Computed values

At the r2SCAN meta-GGA level, a (1-10) slab of LaBN2 (P-1) (N termination above B2N) shows a position of filled surface states above the valence band edge of 0.41 eV, an energy of the lowest unoccupied surface state below the CBM of 0.24 eV and a half the trace of the surface stress tensor (tensile positive) of 0.8 N/m.

At the r2SCAN+rVV10 with HSE06 band edges level, Mo vacancy in 2H-MoS2 (P63/mmc) (remark: The perfect crystal gains by a distortion that a defect or a carrier set off in another calculation, so it is probably unstable at 0 K, and these numbers are for the undistorted form) shows a number of unpaired electrons (q = -1) of 1, a number of unpaired electrons (q = -2) of 2 and a number of unpaired electrons (q = -3) of 1.